Simulation summary

We ran RPBE//rev-vdW-DF2 on the reaction Ru(EtCp)(dmpd)* → Ru(CH3C(CH)CHC(CH2)CH3)(EtCp)* + H* on Ru(10-15) precovered with 1.2 (EtCp) per nm² (1.69 nm² cell, dmpd: 2,4-dimethylpentadienyl) and found that its energy barrier for the surface reaction from the adsorbed initial state is 0.33 eV, its energy of the activated complex relative to the reactant in the gas phase is -0.38 eV and its ΔEa,app (covered − clean), with gas-phase reference states is 0.79 eV.
When an O atom (bonded to 3 Ga; 2.89 Å from the defect) at an O vacancy holding one H (charge +1; as H on metal; the missing O was bonded to 3 Ga; nearest metals Ga at 1.9 Å, Ga at 2.2 Å, Ga at 2.2 Å, Ga at 3.2 Å and Ga at 3.4 Å) in non-crystalline Ga2O3 is calculated with r2SCAN (remark: not checked against measurements; a learned potential made the glass; without the cell's charged background, about 0.2 eV higher per unit of positive charge; with the core hole its sign may differ), the O 1s binding energy shift without final-state effects, relative to the O average in the defect-free film is 0.57 eV and the O 1s binding energy shift in the initial-state approximation, relative to the same atom without the defect is 0.37 eV.
We ran HSE06 on a complex of lanthanum replacing hafnium and an oxygen monovacancy in ordered Hf0.5Zr0.5O2 (Pc, No. 7) (polar orthorhombic phase, Hf and Zr in alternate (001) planes, charge -2, spin 1/2, on the O site with 2 Hf and 1 Zr at a mean 2.11 Å, about C1 symmetry, nucleus: La with 7 O at 2.33 to 2.89 Å, part of the defect, 3.53 Å from the atom with the most spin) (remark: hardly checked against measurements for such a metal; the isotropic part lacks core polarization) and found that its eigenvalue of the ¹³⁹La hyperfine interaction tensor with the smallest absolute value is -12.5 MHz, its intermediate-magnitude principal value of the ¹³⁹La hyperfine tensor is -27.9 MHz and its ¹³⁹La A-tensor principal component (largest in magnitude) is -39.5 MHz.
When the gas-phase protolysis NiCp(NO) + HI → NiI(NO) + CpH is calculated with transition-state theory with Eckart tunneling on PBE0-D3(BJ)//ωB97X-D3(BJ) (remark: the same calculation in ωB97M-V missed its lab check on rates; spin-contaminated), the log10 of the high-pressure-limit rate constant (cm³ molecule⁻¹ s⁻¹) at 100 °C is -20.4, the log10 of the high-pressure-limit rate constant (cm³ molecule⁻¹ s⁻¹) at 200 °C is -18.6, the log10 of the high-pressure-limit rate constant (cm³ molecule⁻¹ s⁻¹) at 300 °C is -17.4 and the log10 of the high-pressure-limit rate constant (cm³ molecule⁻¹ s⁻¹) at 400 °C is -16.5.
We ran r²SCAN+rVV10 on the reaction Si-Si + HCl → Si-Cl + H-Si of one molecule with one Si-Si bond in amorphous SiOₓ with x = 1.5 (modelled as Si44O66) (at one 2.42 Å bond picked for a low product, with the attacked Si bonded to 2 O and 2 Si, and the leaving Si to 2 O and 2 Si at angles of 102°, 111° and 117° to the bond, at the transition state) (remark: the glass is a bond-switching model; other bonds change too; the highest of 3 saddles) and found that its Bader charge on the attacked Si atom is 2.10 e, its atoms-in-molecules (AIM) net charge of the leaving silicon is 1.71 e, its AIM charge on the chlorine atom from the reactant molecule is -0.75 e and its AIM charge on the hydrogen atom being transferred is -0.73 e.
We ran rev-vdW-DF2 on HCl* → Cl* + H* on mixed Al/Ir-terminated IrAl(110), Cl-precovered at 7.8 per nm² (cell cross-section 1.02 nm^2) (remark: this method missed its lab check on clean surfaces' barriers; the barrier may be too high, as the path starts above the reactants' lowest state; the layer rearranges into a higher form than its reference, and a lower one may exist) and found that its energy barrier for the surface reaction from the adsorbed initial state is 0.79 eV and its energy of the activated complex relative to the reactant in the gas phase is 0.63 eV.
We ran ωB97M-V/SMD//B3LYP-D4 on the first intermediate in the aqueous cleavage of the Si-C bond of Si(OH)2F-CH3 (a cluster model of a low-k organosilicate) by two HF (3 further explicit waters, etchant at 1 mol/L, its parts already together, associative path; at this point: adduct) and found that its WBI(Si–C_leaving) is 0.78, its IAO atomic charge at the Si centre is 1.87 e and its IAO atomic charge on the departing C atom is -0.93 e.
We ran r2SCAN on an O atom (bonded to 2 Ga and 1 Zn; 3.79 Å from the defect) at an O vacancy (charge +2; the missing O was bonded to 2 In, 1 Ga and 1 Zn; nearest metals Ga at 2.1 Å, In at 2.3 Å, Zn at 2.6 Å, In at 3.1 Å and Zn at 3.3 Å) in amorphous InGaZnO_x (In/Ga/Zn molar ratio 1/2/1) (remark: such values missed their lab check; a learned potential made the glass) and found that its ¹⁷O quadrupole coupling constant (C_Q) is 4.96 MHz and its electric-field-gradient (EFG) asymmetry η is 0.24.